Calculated properties

HoNi4Si2 (space group Pnnm) by PBE -> lattice constant a 6.697 Å, b-axis lattice constant 14.73 Å, lattice parameter c 3.829 Å
rock-salt NiO, -1% (001) biaxial strain by PBEsol (remark: not the ground state) -> net magnetic moment μ 0.52 Bohr magnetons per atom
Cs2Ca2Cl5Br (space group Cmmm) by rev-vdW-DF2 -> calculated energy gap 4.96 eV
alpha-GeTe (space group R3m) by PBEsol (remark: without LO-TO splitting) -> maximum zone-center phonon frequency (no LO-TO splitting) 124 1/cm; vs expt.: highest zone-centre phonon 123 cm⁻¹ (rhombohedral, A1 mode, Raman)
MoN₂Zr (space group P-6m2), [1-100] axis strained uniaxially by -1% by PET-OMAD-S (machine-learned potential) -> V/N 10.6 Å3/atom
F₆MnNaV (space group P4₂nm), +0.5% (001) biaxial strain by LAK -> largest local magnetic moment (spin contribution) 4.603 Bohr magnetons
Br₂Pb, nanosheet by PW91 -> average two-dimensional elastic modulus E_2D 14.13 N/m
Ga₄Na₄SSe₇ (space group P3m1) by LDA -> calculated energy gap 0.00 eV